Within DFT (r2SCAN), Ga3PSb2 (space group I-4m2) is found to have a theoretical direct gap E_g,dir of 0.443 eV.